First-principles data

compound  symmetry  theory  result
monoclinic Ti17O24N6  C2, monoclinic  r2SCAN+U  elastic constant C46 -0.1 GPa
scheelite-type ScVO4  I41/a  r2SCAN  elastic constant C16 34.2 GPa
monoclinic Zn2Cu3Ti4  C2/m, monoclinic  r2SCAN  elastic constant C11 218 GPa; elastic constant C12 85.7 GPa; elastic constant C13 76.1 GPa; elastic constant C22 169 GPa; elastic constant C23 112 GPa; elastic constant C33 189 GPa
triclinic C3H9Li2NO7S  P-1, triclinic  r2SCAN+rVV10  elastic constant C11 55.6 GPa; elastic constant C12 16.5 GPa; elastic constant C13 25.4 GPa; elastic constant C22 43.5 GPa; elastic constant C23 17.8 GPa; elastic constant C33 41.1 GPa